Q: What does RPBE give for the (310) face of CaNi4Ga2 (space group P42/mnm)?
A: The Ead of H using RPBE is -0.73 eV, the adsorption energy of NH2 calculated with the RPBE functional is -0.88 eV and the relative adsorption energy Ead(H) − Ead(NH2) at the RPBE level is 0.15 eV.

Task: estimate the RPBE result for Ti6GaGe (space group P-6m2).
Answer: Ead of H using RPBE -1.138 eV

Task: estimate the RPBE result for the (0001) face of Ba2PdGa (space group R3m).
Answer: Ead of H using RPBE -0.29 eV

Task: estimate the RPBE result for the (100) face of Ti3O4 (space group I4/mmm).
Answer: Ead of H using RPBE 0.08 eV